Calculated properties

Br6HfLi2 (#162)
functional: HSE06+D3
calculated energy band gap: 4.49 eV